Calculated properties

1. Co4Be3P [Im-3m]: r2SCAN atomic volume 9 Å³/atom
2. KIrO3 [Cmcm]: HSE06 theoretical E<sub>g</sub>^dir 0.84 eV